{"compound": "Al1 As3 B2(100) surface", "space_group": "No. 119", "system": "5.3 Å slab", "method": "DFT (LDA)", "work function [eV]": 5.15}
{"compound": "Ge2SiN4", "space_group": "R3m", "system": "B substituting for Si (4-fold site), 1 in 4", "method": "DFT-PBEsol", "calculated widest gap near the Fermi level [eV]": 2.022, "calculated gap between filled and empty levels [eV]": 0.000}
{"compound": "ordered In0.4Ga0.6Sb", "space_group": "No. 119", "system": "Va_In (q = 0), 30-site supercell, all Δμ = 0 relative to the elemental phases", "method": "PET-MAD-S 1.6+D3(BJ) (machine-learned potential)", "formation energy [eV]": 2.36}
{"compound": "Br1 Fe1 O1", "space_group": "No. 13", "system": "Br_i (q = 0), 24-atom simulation cell", "method": "rVV10", "remark": "doubtful", "largest spin moment on one atom [μB]": 3.439}
{"compound": "Au1 Fe1 La3(010) surface", "space_group": "No. 12", "system": "7.7 Å slab", "method": "HISS", "remark": "doubtful", "work function [eV]": 2.57}
{"compound": "Ga5 In1 Se5 Te1", "system": "Va_Se (q = 0) (site 1 of 5) in a sheet, 36-atom simulation cell", "method": "SOGGA", "remark": "doubtful", "electron affinity [eV]": 4.53}
{"compound": "Sc2 Ti1 Zn3(101) surface", "space_group": "No. 123", "system": "12.3 Å slab", "method": "SOGGA", "density of states within about 0.2 eV of the Fermi level [states/eV per atom]": 1.147}
{"compound": "AgI", "space_group": "P63mc", "system": "neutral I vacancy (site 1 of 2), 32-atom cell", "method": "DFT (LDA)", "remark": "doubtful: the moment doesn't fit the electron count, so bands are partly filled on this k-mesh", "net spin moment of the cell [μB]": 0.555, "largest spin moment on one atom [μB]": 0.114}
{"compound": "Ba1 I2 O6", "space_group": "No. 15", "system": "N_O (site 3 of 3), 1/24 substitution", "method": "DFT-PBEsol", "substitution energy [eV]": 4.81}
{"compound": "Ir1 La1 Sb1", "space_group": "No. 157", "system": "Sb_Ir (q = 0) (next to 6 La and 3 Sb), 27-site supercell, all Δμ = 0 relative to the elemental phases", "method": "SevenNet-0 (machine-learned potential)", "formation energy [eV]": 0.34}
{"compound": "Pd1 Pt1 Se4", "space_group": "No. 12", "method": "r²SCAN+D3(BJ)", "mean distance from Se to its 3 nearest neighbours [Å]": 2.507}
{"compound": "ScZr2In3", "space_group": "Cmmm", "method": "DFT-HSE06", "density of states within about 0.4 eV of the Fermi level [states/eV per atom]": 0.610}
{"compound": "CaZnGe2N4", "space_group": "I-4", "method": "DFT-r2SCAN", "hole mass (harmonic mean over directions) [m_e]": 1.819}
{"compound": "Hg2 Si1 Te4", "space_group": "No. 82", "system": "Cd_Hg (site 2 of 2), 1/10 substitution", "method": "DFT-PBEsol", "calculated widest gap near the Fermi level [eV]": 0.532, "calculated gap between filled and empty levels [eV]": 0.532}
{"compound": "Al3GaP2As2", "space_group": "P-1", "method": "HSEsol", "calculated band gap [eV]": 1.01}
{"compound": "ordered In3Se3.5S0.5", "space_group": "No. 160", "system": "far configuration", "method": "r²SCAN+D3(BJ)", "lattice constant a [Å]": 7.943, "lattice constant c [Å]": 38.20, "shortest distance between the two S atoms [Å]": 6.471}
{"compound": "Mg4SnSb", "space_group": "P4/mmm", "method": "DFT-r2SCAN", "lattice constant a [Å]": 4.785, "lattice constant c [Å]": 6.872}
{"compound": "In2 Ru1 Y6", "space_group": "No. 157", "system": "Ge_In, 1/6 substitution", "method": "DFT-r2SCAN", "density of states within about 0.4 eV of the Fermi level [states/eV per atom]": 0.970}
{"compound": "NbRh2Pt", "space_group": "P4/mmm", "system": "neutral Rh-on-Nb antisite, 32-atom cell, from the pure elements", "method": "DFT-PBEsol", "formation energy [eV]": 2.91}
{"compound": "Al3 As3 Ga3 P1 Sb2", "space_group": "No. 8", "method": "PET-OMAD-S (machine-learned potential)", "longitudinal speed of sound in a polycrystal [km/s]": 4.887, "transverse speed of sound in a polycrystal [km/s]": 2.777, "elastic Debye temperature [K]": 318.2}
{"compound": "Hf1 P2 Sc1(10-10) surface", "space_group": "No. 166", "system": "5.3 Å slab", "method": "optB88-vdW", "remark": "doubtful: it includes the strain energy of another functional's geometry", "surface energy [J/m2]": 2.21}
{"compound": "Ba1 Pb3", "space_group": "No. 166", "method": "DFT-r2SCAN", "volume [Å³/atom]": 34.2}
{"compound": "Ca2Mg6Y", "space_group": "P6/mmm", "system": "neutral Ca-on-Mg antisite, 27-atom cell", "method": "TPSS", "density of states within about 0.4 eV of the Fermi level [states/eV per atom]": 0.863}
{"compound": "Hf2 S8 Ti1 Zr1", "space_group": "No. 156", "system": "Va_S (q = 0) (site 2 of 8), 36-atom simulation cell", "method": "rVV10", "remark": "doubtful", "net spin moment of the cell [μB]": 0.111, "largest spin moment on one atom [μB]": 0.015}